Within RPBE, an isolated Cu adatom at the B-type step (triangular microfacet) on Al(111) is found to have an energy at the step's foot relative to the terrace of -0.739 eV.
stepped W(110) with a close-packed step and a single W adatom was studied in r2SCAN+rVV10 (remark: the slab's magnetism may be an artefact), where its energy at the step's foot relative to the terrace equals -0.594 eV.
Within r2SCAN+rVV10, an isolated Ru adatom at the A step of stepped Rh(111) (square microfacet) (remark: functionals disagree on its spin; the slab's magnetism may be an artefact) is found to have an energy at the step's foot relative to the terrace of -1.221 eV.
Within RPBE, an isolated Ir adatom at an Si-alloyed B-type step edge on Ir(111) (Si in alternate edge sites) (remark: the adatom is metastable, as it's lower once it enters or rearranges the surface; the added element's arrangement is assumed) is found to have an energy at the step's foot relative to the terrace of -1.151 eV.
a single Rh adatom at a B step (with a triangular microfacet) of Ru(0001) was studied in RPBE, where its energy at the step's foot relative to the terrace equals -0.556 eV.
an isolated Ta adatom at the B-type step (triangular microfacet) on Cu(111) was studied in r2SCAN+rVV10 (remark: the adatom is metastable, as it's lower once it enters or rearranges the surface; functionals disagree on its spin), where its energy at the step's foot relative to the terrace equals -1.264 eV.
Within DFT-PBEsol, a single Mo adatom at a close-packed step on Mo(110) with 50% Si in the edge row, at every other site (remark: the adatom is metastable, as it's lower once it enters or rearranges the surface; the added element's arrangement is assumed) is found to have an energy at the step's foot relative to the terrace of -0.456 eV.
a single Re adatom at an A step (with a square microfacet) of Re(0001) was studied in DFT-PBEsol, where its energy at the step's foot relative to the terrace equals -1.215 eV.